Within r²SCAN+rVV10, a surface Ni atom (bonded to 4 Si, and to Zr of the adsorbate; 0.1 Å below the adsorbate-free surface's top heavy atom) beside intact adsorbed Zr(NMe2)4 on bare (010) surface of NiSi (space group Pnma, b < a and b < c) (surface coverage 0.44 nm⁻²) (remark: the thin slab distorts; the surface is metastable, as it has a lower form; partly dissociated, with a bond stretched by over 18%) is found to have a shortest Ni–Si bond length of 2.21 angstrom, a maximum Ni–Si bond length of 2.36 angstrom and a Ni–Zr bond length to the adsorbate of 2.98 angstrom.